Within PBE+D3(BJ), HfPtS4 [P2/m] is found to have a theoretical band-gap energy of 0.64 eV.